Compound; Symmetry; Case; Method; Remark; Result
trigonal MgCd3Hg2Se6; No. 156; -; r²SCAN; without LO-TO splitting; top zone-centre optical mode 294 cm^-1
hexagonal ScCuSn; No. 186; -; GGA-PBEsol; without LO-TO splitting; top zone-centre optical mode 253 cm^-1
Ru4CoNi5; P2/m; -; PBEsol+SOC; -; "density of states N(E) averaged over approximately E_F ± 0.4 eV 1.396 states/eV per atom; maximum spin magnetic moment on a single atom 1.761 Bohr magnetons; maximum on-site orbital magnetic moment (absolute value) 0.087 Bohr magnetons; ΔE_mix vs. R-3m Ru2Co3 and R-3m Ru2Ni3 3.672 meV/atom"
HfTi2Ga; P4/mmm; -; DFT-LDA; -; calculated band gap 0.00 eV
PdSbAs; Pmn21; +1.6% biaxial strain in the (001) plane; DFT-LDA; -; V/N 20.9 Å3/atom
MgV2O6; C2/m; -1.2% uniaxial strain along [100]; MACE-MPA-0 (machine-learned potential); doubtful: a label or description may not fit the structure that was computed; "ΔE vs. the undeformed cell 0.285 meV/atom; stress along the uniaxial loading direction (positive for tension) -0.474 GPa"
orthorhombic MoPt2; No. 71; -1% [010] uniaxial strain; PBEsol+DMFT; -; "long-time d-shell moment in the paramagnet (maximum over sites) 0.124 Bohr magnetons; largest instantaneous d-shell moment m_inst 1.786 Bohr magnetons; quasiparticle mass enhancement factor m*/m_b 1.080"
orthorhombic BaZrTe3; No. 65; -; HSE; without LO-TO splitting; top zone-centre optical mode 196 cm^-1